Computed values

Formula  Symmetry  Case  Theory  Remark  Result
TiMoCN  R3m, no. 160  at 9 gigapascals  r2SCAN  -  electronic DOS in a window of about ±0.2 eV centered on the Fermi energy 0.354 states/eV per atom; mean Fermi speed 5.704 10⁵ m/s
Sc2Pt2Al  Immm  -  PBEsol  -  Debye temperature ΘD from the average sound velocity 289.2 K
SnCd5S2Se4  C2/m  on the lattice of SnGe5S2Se4  r2SCAN  -  calculated band gap 0.00 eV
Ni4AgSe8  F-43m  -  PBEsol  -  formation energy -0.24 eV atom⁻¹
In2AlP2As  I4/mmm, no. 139  -  BEEF-vdW  -  electronic DOS in a window of about ±0.2 eV centered on the Fermi energy 0.508 states/eV per atom; isotropic shear modulus μ (Hill approximation) 32.68 GPa; modulus of elasticity (Hill average) 84.89 GPa; elastic stiffness coefficient c11 118.7 GPa; elastic stiffness coefficient c12 58.39 GPa; elastic stiffness coefficient c13 36.04 GPa
Mn2FeAl  Fm-3m, no. 225  -  PBEsol  not the ground state  average volume per atom 12.1 A^3/atom
Ce2Pt4ZnAl3  P-4m2, no. 115  -  PET-OMat-S (machine-learned potential)  -  average volume per atom 19.0 A^3/atom
LaIrPd  Imma  -  HISS+SOC  -  calculated band gap 0.00 eV
NaF5  I41/amd, no. 141  at 5 gigapascals  MACE-MPA-0 (machine-learned potential)  -  average volume per atom 12.8 A^3/atom
double perovskite Sr2CuWO6  -  -  PBEsol  -  electronic DOS in a window of about ±0.2 eV centered on the Fermi energy 0.303 states/eV per atom
BaSb7O9  P4/mmm, no. 123  -  HSE06  -  average volume per atom 16.1 A^3/atom
Ba3ZrSn2O9  P4/mmm, no. 123  at 3 gigapascals  PBEsol  -  average volume per atom 14.0 A^3/atom
Cu2InSn  Pmmn, no. 59  starting from the Pmmn structure  PBEsol  -  formation energy -0.02 eV atom⁻¹
CrCuNi2  F222, no. 22  -  MACE-MPA-0 (machine-learned potential)  -  average volume per atom 11.7 A^3/atom
SrZn5P4  P-3m1, no. 164  -  LDA (VWN)  -  electronic DOS in a window of about ±0.2 eV centered on the Fermi energy 0.136 states/eV per atom
N2O  Pnma, no. 62  -  r²SCAN+D3(BJ)  -  electron effective mass m* 1.89 m_0